Simulation summary

Calculations on vacancy-assisted Sc migration in hexagonal niobium nitride (NbN) [P$\bar{6}$m2] (substitutional on the Nb site, paired with V_Nb) with RPBE on r2SCAN geometries (remark: the same calculation in r2SCAN missed its lab check) yield an E$_a$ for diffusion at constant c$_v$ of 2.42 eV. With RPBE on r2SCAN geometries, we obtain for vacancy-assisted Hf migration in orthorhombic titanium silicide (TiSi) [Pnma] (Ti-site substitution plus Ti vacancy, b < c < a cell convention) (remark: the same calculation in r2SCAN missed its lab check) an E$_a$ for diffusion at constant c$_v$ of 3.21 eV. With PBEsol on r2SCAN geometries, we obtain for vacancy-assisted Ca migration in trigonal niobium nitride (Nb$_2$N) [P$\bar{3}$1m] (substitutional on the Nb site, paired with V_Nb) (remark: the same calculation in r2SCAN missed its lab check) an E$_a$ for diffusion at constant c$_v$ of 3.27 eV. Calculations on vacancy-assisted Ge migration in trigonal intermetallic Ni$_2$Al$_3$ [P$\bar{3}$m1] (from substitutional Ge on the Ni sublattice plus an Ni vacancy, the most stable pair having Ge on an Al site) with DFT-r2SCAN (remark: this method missed its lab check; an upper bound) yield an E$_a$ for diffusion at constant c$_v$ of 2.69 eV. Calculations on vacancy-assisted Ga migration in tetragonal iridium oxide (IrO$_2$) [P4$_2$/mnm] (substitutional on the Ir site, paired with V_Ir) with optB86b-vdW on r2SCAN geometries (remark: the same calculation in r2SCAN missed its lab check) yield an E$_a$ for diffusion at constant c$_v$ of 4.62 eV. With optB86b-vdW on r2SCAN geometries, we obtain for vacancy-assisted Co migration in cubic zirconium carbide (ZrC) [Fm$\bar{3}$m] (substitutional on the C site, paired with V_C) (remark: the same calculation in r2SCAN missed its lab check) an E$_a$ for diffusion at constant c$_v$ of 1.72 eV. Calculations on Sb migration by the vacancy mechanism in Mo3Al [Pm-3n] (starting from Sb on Mo's site and a vacancy of Mo, whose lowest pair has Sb moved to Al's site) with optB86b-vdW on r2SCAN geometries (remark: the same calculation in r2SCAN missed its lab check; an upper bound) yield an E$_a$ for diffusion at constant c$_v$ of 1.90 eV. With DFT-r2SCAN, we obtain for vacancy-assisted Bi migration in orthorhombic iridium silicide (IrSi) [Pnma] (at a Si lattice site with a paired Si vacancy, cell axes ordered b < a < c) (remark: this method missed its lab check; an upper bound) an E$_a$ for diffusion at constant c$_v$ of 0.86 eV.